Simulation summary

free-standing (011) slab of monoclinic (P21/c) Hf$_{0.5}$Zr$_{0.5}$O$_{2}$ with 3 cation layers, Hf and Zr in alternate planes, bare | HSE06 on r2SCAN+rVV10 geometries (remark: not checked against measurements) | specific surface energy (mean of both faces) 1.61 J m⁻² | relative energy with the bulk monoclinic (P21/c) phase set to zero 1261.3 meV per cation | absolute vacuum-level difference between the two surfaces 0.80 eV
unsupported (201) nanosheet comprising 8 cationic layers of antipolar Pbca-HfO$_{2}$, indexed on a 10.0 × 5.2 × 5.0 Å cell, bare | one-shot HSE06 on r2SCAN+rVV10 orbitals and geometries (remark: not checked against measurements) | specific surface energy (mean of both faces) 1.60 J m⁻² | relative energy with the bulk monoclinic (P21/c) phase set to zero 517.8 meV per cation | energy of the uncleaved crystal above the bulk monoclinic phase (space group P21/c) 56.9 meV per cation
unsupported (201) nanosheet comprising 8 cationic layers of antipolar Pbca-ZrO$_{2}$, indexed on a 10.1 × 5.3 × 5.1 Å cell, with 3 H2O taken up on each face per 75 Å² cell | LDA on r2SCAN+rVV10 geometries (remark: the same calculation in r2SCAN+rVV10 missed its lab check) | specific surface energy (mean of both faces, relative to the crystal and free H2O at 0 K) 0.40 J m⁻² | average adsorption energy E$_{ads}$ per H$_{2}$O molecule, referenced to the clean slab (negative if favourable) -2.010 eV